Within B3LYP-D4/C-PCM with 12 explicit outer waters, the [Al(NO$_2$)(H$_2$O)$_5$]²⁺ complex in water (octahedral, singlet, ligand bound by 1 O; ligand, in any protonation state: nitrite) is found to have a ⟨r(Al–O_lig)⟩ of 1.945 Å, an average Al–O$_w$ bond distance of 1.901 Å, a number of H-bonds donated by the solute to the outer waters of 9 and a count of accepted hydrogen bonds from outer-sphere water of 2.